- Fe + Sn system (two neutral atoms in free space), screened-to-unscreened ratio of the internuclear potential, for the lowest state found: scalar-relativistic r²SCAN (remark: not checked against measurements) Coulomb screening function at an internuclear distance of 1.3 Å 0.00291, Coulomb screening function at an internuclear distance of 1.4 Å 0.00199, Coulomb screening function at an internuclear distance of 1.5 Å 0.00133, Coulomb screening function at an internuclear distance of 1.6 Å 0.000875, Coulomb screening function at an internuclear distance of 1.8 Å 0.000279, Coulomb screening function at an internuclear distance of 2 Å -4.85e-05
- gaseous SnMe(OH)3⁺, doublet, cation of: trihydroxo(methyl)tin: ωB97X-D3(BJ) Hirshfeld charge on Sn 0.94 e, net Hirshfeld charge on the Me ligand 0.33 e, Hirshfeld charge on each OH ligand -0.09 e, Hirshfeld spin population on the Sn atom 0.12, Hirshfeld spin population on the methyl ligand 0.66, spin population on each coordinated hydroxide from Hirshfeld analysis 0.07